First-principles data

* Sc3AlIn2N6 (space group Cm): r2SCAN meta-GGA ΔE_mix vs. Cm ScInN2 and Cm ScAlN2 40.93 meV per atom